First-principles data

formula  space group  case  functional  result
VNi2Te3  P21/m  neutral V interstitial, 24-atom cell  rVV10  density of states within about 0.4 eV of the Fermi energy 0.696 states/eV per atom; spin polarization near the Fermi level 12.75 %; total spin magnetic moment of the cell 1.52 μ_B; maximum site-projected spin moment 1.049 μ_B
SnGe3  C2/m  neutral Sn-on-Ge antisite (site 6 of 6), 32-atom cell  DFT (r2SCAN)  mean outward relaxation of the nearest neighbours around the defect 0.131 Å; maximum atomic displacement in the host lattice 0.153 Å